DFT results

r²SCAN gives Ag4Au5Bi (space group P4/mmm) a formation enthalpy of -0.01 eV per atom. r²SCAN gives monoclinic PbTeO3 a formation enthalpy of -1.21 eV per atom. r²SCAN gives Ti2VPtN (space group P4/mmm) a formation enthalpy of -1.25 eV per atom. r²SCAN predicts that La2VAgN (space group P4/mmm) has a formation enthalpy of -0.72 eV per atom. r²SCAN gives ScPtCuAu (space group I-4m2) a formation enthalpy of -0.72 eV per atom. r²SCAN+rVV10 gives Fr2S3 (space group Cmc2_1) a formation enthalpy of -0.96 eV per atom. r²SCAN gives Hf2Zr2O (space group P4/mmm) a formation enthalpy of -1.16 eV per atom. r²SCAN gives Tl2BiU3O12 (space group R-3m) a formation enthalpy of -2.46 eV per atom. r²SCAN gives Sr4Zn3Si5 (space group P-6m2) a formation enthalpy of -0.48 eV per atom. r²SCAN predicts that La5Mg (space group P-62m) has a formation enthalpy of -0.01 eV per atom. r²SCAN predicts that Y5Cu2Au3Al15 (space group I4mm) has a formation enthalpy of -0.58 eV per atom. r²SCAN gives ordered Zr0.2Ti0.8Mn (space group P4/mmm) a formation enthalpy of -0.10 eV per atom. r²SCAN+U+rVV10 gives Li3MnBr6 (space group P21/c) a formation enthalpy of -1.34 eV per atom. r²SCAN predicts that Pd15In4Bi (space group P4/mmm) has a formation enthalpy of -0.44 eV per atom. r²SCAN gives Sr2Mg3 (space group Cmce) a formation enthalpy of -0.04 eV per atom. r²SCAN+rVV10 gives RbIn3S5 (space group P2/m) a formation enthalpy of -0.97 eV per atom. r²SCAN+rVV10 gives ordered Rb1.5Na0.5CeTe3 (space group C2/m) a formation enthalpy of -1.38 eV per atom. r²SCAN predicts that K2U7O22 (space group Pbam) has a formation enthalpy of -3.17 eV per atom. r²SCAN+U gives CsCdMoF6 (space group Imma) a formation enthalpy of -2.77 eV per atom. r²SCAN gives Sc2Rh2In3 (space group C2/m) a formation enthalpy of -0.68 eV per atom. r²SCAN gives SnNb(PO4)2 (space group C2/m) a formation enthalpy of -2.30 eV per atom. r²SCAN predicts that Ca5MgZn6 (space group Immm) has a formation enthalpy of -0.20 eV per atom. r²SCAN+rVV10 predicts that LaMg3As3 (space group R-3) has a formation enthalpy of -1.05 eV per atom. r²SCAN gives SrCeTcN4 (space group P2_1/m) a formation enthalpy of -0.95 eV per atom. r²SCAN predicts that Sr2Pd6BP (space group R-3m) has a formation enthalpy of -0.68 eV per atom. r²SCAN predicts that Tl2DyScS4 (space group P2/m) has a formation enthalpy of -1.65 eV per atom. r²SCAN+rVV10 predicts that TlNpBr5 (space group C2/c) has a formation enthalpy of -1.41 eV per atom. r²SCAN predicts that CsUTaO6 (space group Imma) has a formation enthalpy of -3.09 eV per atom. r²SCAN predicts that MoIr2Al8 (space group Immm) has a formation enthalpy of -0.64 eV per atom. r²SCAN+rVV10 gives Np2O5Cl4 (space group P-1) a formation enthalpy of -2.11 eV per atom. r²SCAN gives Ca4Rh9Ga5 (space group R-3m) a formation enthalpy of -0.69 eV per atom. r²SCAN predicts that Pd2V2O7 (space group C2/c) has a formation enthalpy of -1.74 eV per atom.